First-principles data

[B2GP-PLYP-D3(BJ)//ωB97X-D3(BJ)] gaseous HOCO, name: hydroxyformyl radical (remark: not checked against measurements): vertical ionization energy = 10.08 eV, vertical first electron affinity = 0.84 eV, first VDE of the corresponding monoanion = 1.99 eV
[r²SCAN-D4//ωB97X-D3(BJ)] gaseous GeMeCl3, name: trichloro(methyl)germane (remark: not checked against measurements): vertical ionization energy = 10.82 eV, ionization energy (adiabatic) = 10.42 eV, adiabatic electron affinity = 1.39 eV, first VDE of the corresponding monoanion = 3.08 eV
[CCSD(T)//ωB97X-D3(BJ)] gaseous TeHF, name: fluorohydridotellurium (remark: not checked against measurements): vertical ionization energy = 9.19 eV, ionization energy (adiabatic) = 9.14 eV, vertical first electron affinity = 0.53 eV, first VDE of the corresponding monoanion = 1.94 eV
[ωB97M-V//ωB97X-D3(BJ)] gaseous PdO, name: palladium monoxide (remark: not checked against measurements): vertical ionization energy = 8.93 eV, ionization energy (adiabatic) = 8.90 eV
[PBE0-D3(BJ)//ωB97X-D3(BJ)] gaseous ZnMe(OPh), name: methyl(phenoxo)zinc (remark: not checked against measurements): vertical ionization energy = 7.77 eV, ionization energy (adiabatic) = 7.50 eV, adiabatic electron affinity = 0.31 eV, first VDE of the corresponding monoanion = 1.51 eV
[PBE0-D3(BJ)//ωB97X-D3(BJ)] gaseous WCl5(AsH3), name: (arsine)pentachlorotungsten (remark: not checked against measurements): vertical ionization energy = 8.23 eV, ionization energy (adiabatic) = 8.02 eV, vertical first electron affinity = 2.98 eV, adiabatic electron affinity = 3.24 eV, first VDE of the corresponding monoanion = 3.50 eV
[PBE0-D3(BJ)//ωB97X-D3(BJ)] gaseous Ir(O2CH)3, name: tris(formato)iridium (remark: not checked against measurements): vertical ionization energy = 8.74 eV, ionization energy (adiabatic) = 8.59 eV, adiabatic electron affinity = 1.81 eV, first VDE of the corresponding monoanion = 3.33 eV
[PBE0-D3(BJ)//ωB97X-D3(BJ)] gaseous TiCpMe2, name: (cyclopentadienyl)dimethyltitanium (remark: not checked against measurements): vertical ionization energy = 6.86 eV, ionization energy (adiabatic) = 6.62 eV, vertical first electron affinity = 0.29 eV, adiabatic electron affinity = 0.59 eV, first VDE of the corresponding monoanion = 0.80 eV
[r²SCAN-D4//ωB97X-D3(BJ)] gaseous GeF3I, name: trifluoroiodogermane (remark: this method's mean absolute error is over its lab check's limit): vertical ionization energy = 10.97 eV
[r²SCAN-D4//ωB97X-D3(BJ)] gaseous TiCpCl3, name: trichloro(cyclopentadienyl)titanium (remark: not checked against measurements): vertical ionization energy = 9.32 eV, ionization energy (adiabatic) = 9.04 eV, vertical first electron affinity = 1.38 eV, adiabatic electron affinity = 1.89 eV, first VDE of the corresponding monoanion = 2.13 eV
[CCSD(T)//ωB97X-D3(BJ)] gaseous Rh(O2CH), name: (formato)rhodium (remark: not checked against measurements): vertical ionization energy = 8.85 eV, ionization energy (adiabatic) = 8.29 eV, vertical first electron affinity = 1.03 eV
[B2GP-PLYP-D3(BJ)//ωB97X-D3(BJ)] gaseous BCl(OEt), name: chloro(ethoxo)boron (remark: not checked against measurements): vertical ionization energy = 8.17 eV, ionization energy (adiabatic) = 6.34 eV, vertical first electron affinity = 0.31 eV, adiabatic electron affinity (optimised anion fragmented but still loosely held together) = 1.06 eV, anion vertical detachment energy (anion consists of loosely bound fragments) = 4.27 eV